Simulation summary

Calculations on a neutral platinum antisite on the manganese site (Pt$_{\mathrm{Mn}}$) in MnPd$_{3}$Pt$_{4}$ (I4/mmm) (32 atoms per supercell) with HSE06 hybrid DFT (remark: doubtful) yield a cell spin magnetic moment of 24.59 μB.
Calculations on a tin substitutional on gallium (Sn$_{\mathrm{Ga}}$) (site 2 of 6) in Ga$_{6}$P$_{5}$Sb (P3m1) (1 of 24 replaced) with BEEF-vdW (remark: doubtful) yield a cell spin magnetic moment of 0.405 μB and a highest spin moment of any atom of 0.039 μB.
With TPSS, we obtain for a neutral tin vacancy (V$_{\mathrm{Sn}}$) (4-fold site) in MgO$_{4}$SnZn (Cm) (28 atoms per supercell) a cell spin magnetic moment of 4 μB and a highest spin moment of any atom of 0.544 μB.
Calculations on Ag substituting for Cu in CuTa2O6 (Imm2) (1 in 4) with PBE0 (remark: doubtful: a missing or small moment may come from starting with too little spin, or none) yield a cell spin magnetic moment of 2 μB.
With rMS-RPBEl, we obtain for a neutral lithium vacancy (V$_{\mathrm{Li}}$) in CrLiS$_{2}$ (C2/m) (32 atoms per supercell) (remark: doubtful) a cell spin magnetic moment of 0.003 μB and a highest spin moment of any atom of 2.790 μB.
With HSE06 hybrid DFT, we obtain for a neutral astatine vacancy (next to 3 K and 3 Rb) in Rb2KAt3 (P-3m1) (24 atoms/cell) (remark: doubtful: the k-mesh, or the interpolation on it, may be too coarse) a cell spin magnetic moment of 0.500 μB and a highest spin moment of any atom of 0.007 μB.
With DFT (PBEsol), we obtain for neutral interstitial phosphorus (P$_{\mathrm{i}}$) in AlIn$_{5}$P$_{6}$ (C2) (36 atoms per supercell) (remark: doubtful: it relaxed to a cell whose proportions differ from the given one's by over 8%) a cell spin magnetic moment of 1 μB and a highest spin moment of any atom of 0.225 μB.
Calculations on a vanadium substitutional on titanium in a sheet of Br$_{2}$Ti (V doping level: 25%) with r2SCAN meta-GGA (remark: doubtful: the cells may be in different spin or electronic states, so their differences needn't come from the stated change) yield a cell spin magnetic moment of 3 μB and a highest spin moment of any atom of 2.443 μB.
With HSE06 hybrid DFT, we obtain for a bismuth substitutional on sulfur (Bi$_{\mathrm{S}}$) in CuIn$_{3}$P$_{2}$S$_{2}$ (P-4m2) (1 of 8 replaced) (remark: doubtful) a cell spin magnetic moment of 0.000 μB and a highest spin moment of any atom of 0.000 μB.
Calculations on Mg substituting for Al (site 2 of 2) in Ga2AlN3 (Pm) (1 in 8) with DFT (PBEsol) (remark: doubtful) yield a cell spin magnetic moment of 0.195 μB and a highest spin moment of any atom of 0.037 μB.
Calculations on In substituting for Sn in CaSnF6 (Fm-3m) (1 in 4) with DFT-LDA yield a cell spin magnetic moment of 1 μB and a highest spin moment of any atom of 0.096 μB.
Calculations on a neutral lithium vacancy (V$_{\mathrm{Li}}$) in a sheet of I$_{6}$Li$_{2}$Te (63 atoms per supercell) with r2SCAN meta-GGA yield a cell spin magnetic moment of 1 μB and a highest spin moment of any atom of 0.056 μB.
Calculations on an oxygen substitutional on phosphorus (O$_{\mathrm{P}}$) (next to 3 Al and 1 In) in Al$_{3}$As$_{2}$InP$_{2}$ (Cm) (1 of 8 replaced) with DFT (PBEsol) (remark: doubtful: it relaxed to a cell whose proportions differ from the given one's by over 8%) yield a cell spin magnetic moment of 0.833 μB and a highest spin moment of any atom of 0.119 μB.
With DFT (PBEsol), we obtain for a neutral Mo vacancy in Sc2MoO6 (P42/mnm) (36-atom cell) (remark: doubtful: the moment doesn't fit the electron count, so bands are partly filled on this k-mesh) a cell spin magnetic moment of 1.341 μB and a highest spin moment of any atom of 0.434 μB.
With HSE06 hybrid DFT, we obtain for a neutral magnesium vacancy (V$_{\mathrm{Mg}}$) (site 3 of 3) in AlGaMg$_{3}$N$_{4}$ (Cc) (36 atoms per supercell) (remark: doubtful) a cell spin magnetic moment of 2 μB.
Calculations on a lithium substitutional on tin (Li$_{\mathrm{Sn}}$) in K2NiF4-type Ba$_{2}$O$_{4}$Sn (1 of 5 replaced) with optB86b-vdW yield a cell spin magnetic moment of 2.999 μB and a highest spin moment of any atom of 0.462 μB.